At the transition-state theory on RPBE with r2SCAN+rVV10's prefactor level, a single W atom adsorbed on Cu(110) at a biaxial strain of −1.5% (remark: not checked against measurements; the adatom is metastable, as it's lower once it enters or rearranges the surface; the adatom is partly embedded, or the surface buckles under it) shows a rate per path of hopping in the second easiest direction (25 °C) of 1.9e-19 s⁻¹, a rate per path of hopping in the second easiest direction (100 °C) of 4.1e-13 s⁻¹, a rate per path of hopping in the second easiest direction (250 °C) of 6.7e-06 s⁻¹ and a rate per path of hopping in the second easiest direction (400 °C) of 0.067 s⁻¹.